Calculated properties

| Formula | Symmetry | System | Functional | Mean density of states in a window of roughly ±0.4 eV centred on EF [states/eV per atom] |
|---|---|---|---|---|
| Ca2RhPt3 | R-3m | Au substituting for Pt, 1 in 12 | DFT-LDA | 0.565 |
| IrSn2 | Fm-3m | As substituting for Sn, 1 in 16 | SOGGA | 0.429 |
| hexagonal intermetallic Ni2AgIn | P-6m2 | Hg on the Ag site (site 2 of 3), 1 in 9 | DFT (PBEsol) | 0.944 |
| monoclinic Ga3AlN3As | Cm | Si on the Ga site (next to 4 N), 16.7% Si | r2SCAN meta-GGA | 0.075 |